HfSTe (C2/m) | PBE+D3(BJ) | a-axis length 14.01 Å | b-axis length 3.694 Å | length of lattice vector c 6.457 Å | density ρ 7.285 g/cm^3 | ⟨d_NN⟩ 2.649 Å | β angle of the conventional unit cell 112.7 °